Computed values

crystal, space group, functional, result, experiment
Hg4ZnSe4Te, Imm2, r2SCAN meta-GGA, a-axis length 4.345 Å; cell parameter along the b axis 4.371 Å; cell parameter along the c axis 30.93 Å; crystal density 7.412 g/cm^3; mean nearest-neighbour (NN) spacing 2.643 Å, -
hexagonal GeSb4Te7, P-3m1, r²SCAN+rVV10, a-axis length 4.275 Å; cell parameter along the c axis 24.09 Å; crystal density 6.326 g/cm^3; mean nearest-neighbour (NN) spacing 3.010 Å; shortest bond length from Te to its first coordination sphere 2.983 Å; d_max from Te to its first coordination shell 3.178 Å, "a = 4.25, c = 23.852 Å (trigonal), density 6.503 g/cm³ (trigonal, calculated from lattice parameters)"